Calculated properties

Task: estimate the r2SCAN ΔSCF result for an O atom (neighbours In at 2.10 Å (which has 5 O), In at 2.13 Å (5 O), In at 2.18 Å (6 O); 2.51 Å from the defect) at interstitial H (charge -1; as H on metal; nearest metals Zn at 1.7 Å, Zn at 1.7 Å, Ga at 2.2 Å, In at 2.8 Å and In at 3.0 Å) in InGaZnO4 in the amorphous state (remark: not checked against measurements; a learned potential made the glass; usually not the lowest form at this charge; without the cell's charged background, about 0.2 eV higher per unit of positive charge).
Answer: O 1s core-level shift (CLS) from the mean O binding energy in the pristine film -1.22 eV